formula & space group & system & method & electronic part of the relative permittivity after widening the bandgap to that of HSE06 & total (electronic + ionic) dielectric constant with the gap shifted to that of HSE06 \\
\hline
WMoSe4 & P-6m2 & carriers: holes & PBEsol, with the gap widened to HSE06's & 11.9 & 12.2 \\
cubic Th3P4-type titanium(IV) nitride & - & carriers: electrons & PBEsol, with the gap widened to HSE06's & 16.0 & 63.7 \\
CdI2-type germanium disulfide & - & carriers: electrons & PBEsol, with the gap widened to HSE06's & 8.3 & 16.2 \\
GaSiAsSe & P-6m2 & - & PBEsol, with the gap widened to HSE06's & 8.9 & 10.4 \\
half-Heusler ScNiSb & - & carriers: holes & PBEsol, with the gap widened to HSE06's & 17.5 & 21.5 \\
cubic zirconium oxysulfide & - & carriers: holes & PBEsol, with the gap widened to HSE06's & 6.7 & 16.7 \\
silver iodide (AgI) & P63mc & - & PBEsol, with the gap widened to HSE06's & 4.9 & 8.5 \\
SiAs4S4 & I-4 & carriers: holes & PBEsol, with the gap widened to HSE06's & 6.6 & 9.0 \\